First-principles data

[AMSET without the carriers' screening of phonons (r2SCAN's bands fitted to HSE06's, with spin-orbit coupling)] Ga2Te5 [I4/m], temperature: 600, bands: hse06, carriers: holes, doping: 19: share of polar phonons in the pure crystal's scattering of holes at 600 K = 87 %, rate at which polar phonons scatter holes in the pure crystal at 600 K = 124.7 per ps, conductivity with 10¹⁹ holes per cm³ at 600 K by AMSET = 34 S/cm, Seebeck coefficient with 10¹⁹ holes per cm³ at 600 K by AMSET = 482 μV/K
[AMSET without the carriers' screening of phonons (r2SCAN's bands fitted to HSE06's, with spin-orbit coupling)] Tl3GeTe3 [R-3], temperature: 600, bands: hse06, carriers: holes, doping: 19: share of polar phonons in the pure crystal's scattering of holes at 600 K = 82 %, rate at which polar phonons scatter holes in the pure crystal at 600 K = 269.2 per ps, conductivity with 10¹⁹ holes per cm³ at 600 K by AMSET = 6 S/cm, Seebeck coefficient with 10¹⁹ holes per cm³ at 600 K by AMSET = 493 μV/K
[AMSET without the carriers' screening of phonons (r2SCAN's bands fitted to HSE06's, with spin-orbit coupling)] PtGeTe [Pca21], temperature: 600, bands: hse06, carriers: holes, doping: 19: share of polar phonons in the pure crystal's scattering of holes at 600 K = 72 %, rate at which polar phonons scatter holes in the pure crystal at 600 K = 19.3 per ps, conductivity with 10¹⁹ holes per cm³ at 600 K by AMSET = 310 S/cm, Seebeck coefficient with 10¹⁹ holes per cm³ at 600 K by AMSET = 332 μV/K
[AMSET without the carriers' screening of phonons (r2SCAN's bands fitted to HSE06's, with spin-orbit coupling)] Zn2WO4 [C2/c]: share of polar phonons in the pure crystal's scattering of holes at 600 K = 98 %, ratio of the best axis's peak power factor with holes at 600 K by AMSET to the worst axis's at that doping = 2.8, peak power factor with holes at 600 K by AMSET along the best axis = 6.7 μW/(cm K²), conductivity with 10¹⁹ holes per cm³ at 600 K by AMSET = 14 S/cm, mobility with 10¹⁹ holes per cm³ at 600 K by AMSET = 9 cm²/(V s)
[AMSET without the carriers' screening of phonons (r2SCAN's bands fitted to HSE06's, with spin-orbit coupling)] Na2MgSi [F-43m]: share of polar phonons in the pure crystal's scattering of holes at 600 K = 83 %, ratio of the best axis's peak power factor with holes at 600 K by AMSET to the worst axis's at that doping = 1.0, peak power factor with holes at 600 K by AMSET along the best axis = 53.6 μW/(cm K²), conductivity with 10¹⁹ holes per cm³ at 600 K by AMSET = 55 S/cm, mobility with 10¹⁹ holes per cm³ at 600 K by AMSET = 34 cm²/(V s)
[AMSET without the carriers' screening of phonons (r2SCAN's bands fitted to HSE06's, with spin-orbit coupling)] Cu3HgZn2GaSiTe8 [P2]: share of polar phonons in the pure crystal's scattering of holes at 600 K = 95 %, ratio of the best axis's peak power factor with holes at 600 K by AMSET to the worst axis's at that doping = 1.1, peak power factor with holes at 600 K by AMSET along the best axis = 20.5 μW/(cm K²), conductivity with 10¹⁹ holes per cm³ at 600 K by AMSET = 72 S/cm, mobility with 10¹⁹ holes per cm³ at 600 K by AMSET = 45 cm²/(V s)
[AMSET without the carriers' screening of phonons (r2SCAN's bands fitted to HSE06's, with spin-orbit coupling)] Ag2InAlO4 [P-3m1]: share of polar phonons in the pure crystal's scattering of holes at 600 K = 69 %, ratio of the best axis's peak power factor with holes at 600 K by AMSET to the worst axis's at that doping = 2.6, peak power factor with holes at 600 K by AMSET along the best axis = 21.3 μW/(cm K²), conductivity with 10¹⁹ holes per cm³ at 600 K by AMSET = 4 S/cm, mobility with 10¹⁹ holes per cm³ at 600 K by AMSET = 3 cm²/(V s)
[AMSET without the carriers' screening of phonons (r2SCAN's bands fitted to HSE06's, with spin-orbit coupling)] CdZnSb2 [P21/c]: share of polar phonons in the pure crystal's scattering of holes at 600 K = 95 %, ratio of the best axis's peak power factor with holes at 600 K by AMSET to the worst axis's at that doping = 2.1, peak power factor with holes at 600 K by AMSET along the best axis = 39.0 μW/(cm K²), conductivity with 10¹⁹ holes per cm³ at 600 K by AMSET = 231 S/cm, mobility with 10¹⁹ holes per cm³ at 600 K by AMSET = 144 cm²/(V s)
[AMSET without the carriers' screening of phonons (r2SCAN's bands fitted to HSE06's, with spin-orbit coupling)] Cu3AgP8 [P1], temperature: 600, bands: hse06, carriers: holes, doping: 19: share of polar phonons in the pure crystal's scattering of holes at 600 K = 48 %, rate at which polar phonons scatter holes in the pure crystal at 600 K = 14.1 per ps, conductivity with 10¹⁹ holes per cm³ at 600 K by AMSET = 111 S/cm, Seebeck coefficient with 10¹⁹ holes per cm³ at 600 K by AMSET = 457 μV/K
[AMSET without the carriers' screening of phonons (r2SCAN's bands fitted to HSE06's, with spin-orbit coupling)] BiAsTe3 [R3m], temperature: 600, bands: hse06, carriers: holes, doping: 19: share of polar phonons in the pure crystal's scattering of holes at 600 K = 80 %, rate at which polar phonons scatter holes in the pure crystal at 600 K = 77.0 per ps, conductivity with 10¹⁹ holes per cm³ at 600 K by AMSET = 163 S/cm, Seebeck coefficient with 10¹⁹ holes per cm³ at 600 K by AMSET = 138 μV/K
[AMSET without the carriers' screening of phonons (r2SCAN's bands fitted to HSE06's, with spin-orbit coupling)] CuZn2Au3Si2Te8 [P-4]: share of polar phonons in the pure crystal's scattering of holes at 600 K = 95 %, ratio of the best axis's peak power factor with holes at 600 K by AMSET to the worst axis's at that doping = 1.1, peak power factor with holes at 600 K by AMSET along the best axis = 19.1 μW/(cm K²), conductivity with 10¹⁹ holes per cm³ at 600 K by AMSET = 86 S/cm, mobility with 10¹⁹ holes per cm³ at 600 K by AMSET = 54 cm²/(V s)